[r2SCAN-D4//ωB97X-D3(BJ)] the gas-phase ion-pair formation e⁻ + SiMe3(NH2) → SiMe2(NH2)⁺ + CH3⁻ + e⁻ (remark: not checked against measurements): 0 K thermochemical threshold energy = 9.47 eV
[CCSD(T)//ωB97X-D3(BJ)] gas-phase dissociative electron attachment e⁻ + BMe2(NSi2H6) → BMe(NSi2H6)⁻ (rearranged) + CH3 (remark: not checked against measurements): 0 K thermochemical threshold energy = 2.19 eV
[r2SCAN-D4//ωB97X-D3(BJ)] gas-phase negative ion formation via e⁻ + VH4 → VH3⁻ + H (remark: not checked against measurements): 0 K thermochemical threshold energy = 0.38 eV
[ωB97M-V//ωB97X-D3(BJ)] gas-phase dissociative electron attachment e⁻ + MeCHO → HCO + CH3⁻, parent molecule: acetaldehyde (remark: not checked against measurements): 0 K thermochemical threshold energy = 3.54 eV
[r2SCAN-D4//ωB97X-D3(BJ)] gas-phase dissociative ionization e⁻ + Sn(OH)(dmap) → Sn(OH)⁺ + dmap + 2 e⁻, dmap: 1-dimethylamino-2-propoxo (remark: not checked against measurements): 0 K thermochemical threshold energy = 10.66 eV
[ωB97M-V//ωB97X-D3(BJ)] dissociative electron attachment to gas-phase AuCl(PF3) yielding Cl⁻ and Au(PF3) (remark: not checked against measurements): 0 K thermochemical threshold energy = 0.94 eV
[ωB97M-V//ωB97X-D3(BJ)] formation of the IrI2⁺/O⁻ ion pair in electron collisions with free IrOI2 molecules (remark: not checked against measurements; a ground state's spin is unsure): 0 K thermochemical threshold energy = 11.80 eV
[B2GP-PLYP-D3(BJ)//ωB97X-D3(BJ)] the gas-phase dissociative ionization e⁻ + CH2FCHF2 → CH2FCF2⁺ + H + 2 e⁻, parent molecule: 1,1,2-trifluoroethane (remark: this method's mean absolute error is over its lab check's limit): 0 K thermochemical threshold energy = 12.54 eV
[ωB97M-V//ωB97X-D3(BJ)] free-electron attachment to gas-phase Ge(SiH3) producing the atomic germanium anion and neutral SiH3 (remark: not checked against measurements): 0 K thermochemical threshold energy = 1.20 eV
[CCSD(T)//ωB97X-D3(BJ)] gas-phase dissociative electron attachment e⁻ + TiCl(NMe2) → Ti(NMe2) + Cl⁻ (remark: not checked against measurements; a ground state's spin is unsure): 0 K thermochemical threshold energy = 1.72 eV
[B2GP-PLYP-D3(BJ)//ωB97X-D3(BJ)] gas-phase negative ion formation via e⁻ + PH2(SH) → PH(SH)⁻ + H (remark: not checked against measurements): 0 K thermochemical threshold energy = 1.86 eV
[ωB97M-V//ωB97X-D3(BJ)] the gas-phase dissociative ionization e⁻ + GeMe3(NHMe) → GeMe3 + NHMe⁺ (rearranged) + 2 e⁻ (remark: not checked against measurements): 0 K thermochemical threshold energy = 9.42 eV
[r2SCAN-D4//ωB97X-D3(BJ)] ionizing collision of an electron with a free HfCl2(OH) molecule producing HfCl(OH) + Cl⁺ + 2e (remark: not checked against measurements; the spin-orbit correction may lower a closed shell slightly too much): 0 K thermochemical threshold energy = 18.46 eV
[ωB97M-V//ωB97X-D3(BJ)] gas-phase electron-impact dissociative ionization Rh(OAc) + e⁻ → Rh⁺ + OAc + 2e⁻ (remark: not checked against measurements; an atom's spin-orbit lowering may be too small): 0 K thermochemical threshold energy = 10.96 eV
[r2SCAN-D4//ωB97X-D3(BJ)] gas-phase dissociative ionization e⁻ + EtNH2 → NH2CH2CH2 + H⁺ + 2 e⁻, parent molecule: ethylamine: 0 K thermochemical threshold energy = 17.69 eV
[CCSD(T)//ωB97X-D3(BJ)] the gas-phase dissociative ionization e⁻ + TiCl3(NHMe) → TiCl2(NHMe) + Cl⁺ + 2 e⁻ (remark: not checked against measurements; some of this molecule's thresholds have a large triples correction): 0 K thermochemical threshold energy = 17.13 eV